Simulation summary

According to r²SCAN+rVV10, a free-standing (210) film of 5 cation layers cut from antipolar orthorhombic (Pbca) HfO2 (indexed on a 10.0 × 5.2 × 5.0 Å cell, bare) (remark: not checked against measurements) has an effective CN in cation plane 1, counted from the surface of higher vacuum energy of 4.6, an effective CN in cation plane 2, counted from the surface of higher vacuum energy of 6.7, an effective CN in cation plane 3, counted from the surface of higher vacuum energy of 6.9, an effective CN in cation plane 4, counted from the surface of higher vacuum energy of 6.7 and an effective CN in cation plane 5, counted from the surface of higher vacuum energy of 5.3.
According to r²SCAN+rVV10, a vacuum-separated Hf0.5Zr0.5O2 (001) slab containing 6 cation planes and constructed from the antipolar orthorhombic structure (space group Pbca) (hkl relative to a 10.0 Å × 5.2 Å × 5.1 Å cell, alternating Hf and Zr cation planes, unpassivated) (remark: not checked against measurements) has an eff. coordination no., cation layer 1 from the surface, avg. of both faces of 5.0, an eff. coordination no., cation layer 2 from the surface, avg. of both faces of 6.7 and an eff. coordination no., cation layer 3 from the surface, avg. of both faces of 6.8.
At the r²SCAN+rVV10 level, the 3-cation-layer rutile (P42/mnm) GeO2(101) slab in vacuum (nothing adsorbed on either face) (remark: not checked against measurements; it may have no barrier to the lower form; only metastable) shows an eff. coordination no., cation layer 1 from the surface, avg. of both faces of 4.0 and an eff. coordination no., cation layer 2 from the surface, avg. of both faces of 6.0.
According to r²SCAN+rVV10, an isolated slab with 12 metal-atom layers built from bulk ferroelectric Pca21 ZrO2 in the (011) orientation (1 O²⁻ relocated to the positive face from the negative face for every 76 Å², 1 by 2 surface cell, polar direction parallel to c) (remark: not checked against measurements) has an effective coordination number in cation layer 1, counted from the positively polarized surface of 5.1, an effective coordination number in cation layer 2, counted from the positively polarized surface of 6.7, an effective coordination number in cation layer 3, counted from the positively polarized surface of 6.9, an effective coordination number in cation layer 4, counted from the positively polarized surface of 6.8, an effective coordination number in cation layer 5, counted from the positively polarized surface of 6.8 and an effective coordination number in cation layer 6, counted from the positively polarized surface of 6.8.
At the r²SCAN+rVV10 level, an isolated slab of 6 cation layers cleaved from bulk brookite TiO2 parallel to (001) (top and bottom surfaces each with 1 NH3 added per 50 Å², Miller indices of the 9.2 × 5.4 × 5.1 Å cell) (remark: not checked against measurements) shows an eff. coordination no., cation layer 1 from the surface, avg. of both faces of 4.4, an eff. coordination no., cation layer 2 from the surface, avg. of both faces of 5.7 and an eff. coordination no., cation layer 3 from the surface, avg. of both faces of 5.7.
At the r²SCAN+rVV10 level, an isolated ZnO(10-10) slab of 6 cation planes built from the P6_3mc wurtzite phase (2×1 supercell, 1 × (O adsorbed as peroxide) per 34 Å² cell on each surface) (remark: not checked against measurements) shows an eff. coordination no., cation layer 1 from the surface, avg. of both faces of 3.5, an eff. coordination no., cation layer 2 from the surface, avg. of both faces of 4.0 and an eff. coordination no., cation layer 3 from the surface, avg. of both faces of 4.0.
At the r²SCAN+rVV10 level, an isolated AlN(0001) slab of 10 cation planes built from the P6_3mc wurtzite phase (nothing adsorbed on either face) (remark: not checked against measurements) shows an effective coordination number in cation layer 1, counted from the positively polarized surface of 3.0, an effective coordination number in cation layer 2, counted from the positively polarized surface of 4.0, an effective coordination number in cation layer 3, counted from the positively polarized surface of 4.0, an effective coordination number in cation layer 4, counted from the positively polarized surface of 4.0, an effective coordination number in cation layer 5, counted from the positively polarized surface of 4.0 and an effective coordination number in cation layer 6, counted from the positively polarized surface of 4.0.
At the r²SCAN+rVV10 level, C2/m β-Ga2O3 as a free-standing (010) film of 10 cation layers (orientation referred to a 12.2 Å × 3.0 Å × 5.8 Å cell, in-plane strain εxx = εyy = +2%, uncovered faces) (remark: not checked against measurements) shows an eff. coordination no., cation layer 1 from the surface, avg. of both faces of 4.2, an eff. coordination no., cation layer 2 from the surface, avg. of both faces of 4.4, an eff. coordination no., cation layer 3 from the surface, avg. of both faces of 4.8, an eff. coordination no., cation layer 4 from the surface, avg. of both faces of 4.9 and an eff. coordination no., cation layer 5 from the surface, avg. of both faces of 4.9.
At the r²SCAN+rVV10 level, an isolated GaN(11-20) slab of 5 cation planes built from the P6_3mc wurtzite phase (nothing adsorbed on either face) (remark: not checked against measurements) shows an eff. coordination no., cation layer 1 from the surface, avg. of both faces of 3.0, an eff. coordination no., cation layer 2 from the surface, avg. of both faces of 4.0 and an eff. coordination no., cation layer 3 from the surface, avg. of both faces of 4.0.
At the r²SCAN+rVV10 level, the 4-cation-layer rutile (P42/mnm) SnO2(101) slab in vacuum (nothing adsorbed on either face) (remark: not checked against measurements) shows an eff. coordination no., cation layer 1 from the surface, avg. of both faces of 4.8 and an eff. coordination no., cation layer 2 from the surface, avg. of both faces of 6.0.